intermetallic HfTi₂ (C2/m, #12), (110) slab, d_slab = 8.6 Å / LDA / surface energy 2.22 J/m²
niobium tungsten vanadium oxide (Nb₂WVO₈) (Cmm2, #35), (010) slab, d_slab = 6.8 Å / PET-OMat-S (machine-learned potential) (remark: not the ground state) / surface energy 0.51 J/m²
Ga2NAs (P3m1), (11-20) surface, 3.6 Å film / PET-OMat-S (machine-learned potential) / surface energy 0.01 J/m²
Ga (Cmce, #64), (010) slab, d_slab = 19.1 Å / r2SCAN+D3(BJ) (remark: doubtful: it includes the strain energy of another functional's geometry) / surface energy 1.36 J/m²; vs experimental value: Ga (Cmce): mean surface energy 0.77 J/m² (293 K)
3R-AgInO₂, (11-20) slab, d_slab = 4.9 Å / PBEsol / surface energy 0.99 J/m²
wurtzite CdTe (P63mc), (11-20) surface, 9.2 Å film / r2SCAN / surface energy 0.23 J/m²
SrGa2Al2 (C2/m), (010) surface, 8.8 Å film / PBEsol / surface energy 0.85 J/m²
intermetallic PtNi₄ (C2/m, #12), (100) slab, d_slab = 3.6 Å / PBEsol / surface energy 2.33 J/m²
rubidium sodium lithium oxide (RbNaLi₂O₂) (Pmn2₁, #31), (100) slab, d_slab = 3.4 Å / PET-MAD-S 1.6 (machine-learned potential) / surface energy 0.50 J/m²
NbSiC₂ (P6₃mc, #186), (10-10) slab, d_slab = 5.5 Å / SevenNet-l3i5 (machine-learned potential) / surface energy 1.76 J/m²
Pb₃GeSn₂ (Imm2, #44), (010) slab, d_slab = 7.0 Å / r2SCAN (remark: doubtful: it includes the strain energy of another functional's geometry) / surface energy 0.53 J/m²
Ga₂AlPAs₂ (I-4m2, #119), (100) slab, d_slab = 5.9 Å / PBE (remark: doubtful: it includes the strain energy of another functional's geometry) / surface energy 0.74 J/m²
beta-Co, (110) slab, d_slab = 4.9 Å / PBEsol / surface energy 2.89 J/m²; vs experimental value: Co (Fm-3m): mean surface energy 2.282 J/m² (high temperature, near melting point)
tantalum tungsten nitride (TaWN₂) (Imm2, #44), (100) slab, d_slab = 7.3 Å / PBE / surface energy 2.26 J/m²
magnesium zinc oxide (Mg₃ZnO₄) (P4/mmm, #123), (110) slab, d_slab = 6.3 Å / PBE (remark: doubtful: it includes the strain energy of another functional's geometry) / surface energy 0.90 J/m²
body-centered cubic Mo, (001) slab, d_slab = 9.4 Å / PBEsol / surface energy 3.54 J/m²; vs experimental value: Mo (Im-3m): mean surface energy 1.96 J/m² (solid at melting point)
Zintl phase NaTl, (001) slab, d_slab = 5.8 Å / PET-OMat-S (machine-learned potential) / surface energy 0.31 J/m²
CdSiBi₂ (I-42d, #122), (110) slab, d_slab = 4.6 Å / r2SCAN / surface energy 0.34 J/m²
CsCNS (Pnma), (100) surface, 12.3 Å film / r2SCAN / surface energy 0.14 J/m²
Co3Mn (Pm-3m), (111) surface, 3.9 Å film / PBE (remark: doubtful: it includes the strain energy of another functional's geometry) / surface energy 2.41 J/m²
cristobalite-type BAsO4 (I-4), (100) surface, 4.6 Å film / PBE / surface energy 1.32 J/m²
GeSiN₂O (P2₁, #4), (001) slab, d_slab = 4.8 Å / PBE (remark: doubtful: it includes the strain energy of another functional's geometry) / surface energy 1.46 J/m²
platinum palladium silicide (PtPdSi₂) (P2₁/m, #11), (010) slab, d_slab = 5.3 Å / PBEsol / surface energy 1.71 J/m²
platinum palladium selenide (PtPdSe₄) (P2₁/c, #14), (010) slab, d_slab = 5.9 Å / PBE (remark: doubtful: it includes the strain energy of another functional's geometry) / surface energy 0.30 J/m²